Calculated properties

* Ge27Te17Se56 glass (at.%): r2SCAN+rVV10 (remark: a learned potential made the glass) mean Z*_Ge 2.43 e, mean Z*_Se -1.19 e, mean Z*_Te 0.09 e